Calculated properties

Q: What does hybrid DFT (HSE06) give for a 2D slab of molybdenum(IV) selenide (MoSe₂) (in-plane strain: +1.5%, biaxial)?
A: The theoretical band gap is 0.00 eV.

Q: What does DFT (LDA) give for aluminium nitride (AlN) (+0.8% strain applied along the [0001] axis)?
A: The theoretical band gap is 4.38 eV.
As measured, unstrained AlN (wurtzite, P63mc) has a band gap of 6.2 eV (298 K).

Q: What does WC give for MoW (I4₁/amd, #141)?
A: The theoretical band gap is 0.00 eV.

Q: What does DFT (PBE) give for gallium monoarsenide (GaAs) (+1.6% strain applied along the [110] axis) (remark: doubtful: the gap is so narrow that the bands may be crossed or inverted)?
A: The theoretical band gap is 0.06 eV.
Measurements on unstrained GaAs (sphalerite, F-43m) find a band gap of 1.42 eV (298 K).